We ran rev-vdW-DF2 on Al(C$_2$H$_5$)$_3$F(ads) on RuAl(100) with Al termination (remark: some starts fell apart, so it may be short-lived) and found that its net Bader charge of the adsorbate is -1.04 e, its adsorbate-induced work function change, one adsorbate per 1.07 nm² is 0.50 eV and its highest adsorbate normal-mode frequency (harmonic approximation) is 2992 cm-1.